1. surface reaction Mo(CH2CHCHCH2)2* + O* ⟶ Mo(CH2CHCHCH2)(CH2CHCCH2)* + OH* on the Mo(110) slab: rev-vdW-DF2 (remark: the barrier may be far too high, as the path may not begin at the reactant's lowest pose) C-H separation at the saddle point for the dissociating bond 1.53 Å, H···O distance in the TS geometry (bond making) 1.22 Å, magnitude of the TS imaginary frequency with the slab atoms held fixed 1402 cm^-1, net charge on the adsorbate at the saddle point (Bader partitioning) -2.38 e, ΔE_ZPE‡ for the forward reaction -0.06 eV
2. CH2N* → HCN* + H* on the Si-terminated C54-TiSi2(111) surface: rev-vdW-DF2 C-H separation at the saddle point for the dissociating bond 1.68 Å, magnitude of the TS imaginary frequency with the slab atoms held fixed 892 cm^-1, net charge on the adsorbate at the saddle point (Bader partitioning) -2.15 e, ΔE_ZPE‡ for the forward reaction -0.15 eV
3. conversion of the ring species cyclo[CH2CH2CH2CH2CH2CH2]* to cyclo[CH2CH2CH2CH2CH2CH]* with release of H* onto Ru(10-11): rev-vdW-DF2 C-H separation at the saddle point for the dissociating bond 1.61 Å, magnitude of the TS imaginary frequency with the slab atoms held fixed 804 cm^-1, net charge on the adsorbate at the saddle point (Bader partitioning) -0.13 e, ΔE_ZPE‡ for the forward reaction -0.14 eV
4. reaction cyclo[CH2CH2CHCHCH]* → CpH* + H* on Ni-terminated δ-Ni2Si(100) (axes b < a < c): rev-vdW-DF2 C-H separation at the saddle point for the dissociating bond 1.50 Å, magnitude of the TS imaginary frequency with the slab atoms held fixed 645 cm^-1, net charge on the adsorbate at the saddle point (Bader partitioning) -0.20 e, ΔE_ZPE‡ for the forward reaction -0.12 eV